According to r²SCAN, Mo₂CoPt₂CuAl₂ (P-4m2) (remark: doubtful: a missing or small moment may come from starting with too little spin, or none) has a heat of formation of -0.15 eV per atom.

At the r²SCAN level, ordered ZnSe₀.₈Te₀.₂ (I4/mmm) shows a heat of formation of -0.45 eV per atom.